Computed values

r²SCAN+U+rVV10 gives CdMnH2Cl8 [C2/m, monoclinic] a Mn atomic magnetic moment μ(Mn) of 3.15 μ_B.

DFT-r2SCAN gives CsHgScF6 [P312, trigonal] a VB1–VB2 splitting of 0.00 eV.

DFT-r2SCAN predicts that Na2SrOsO6 [P2_1/c, monoclinic] has a calculated bandgap energy of 1.3 eV.

DFT-r2SCAN predicts that Ta2IrPd [P4/mmm] has a real part of the dielectric constant at a wavelength of 633 nm of -2.4 and an imaginary part of the relative permittivity at 633 nm of 23.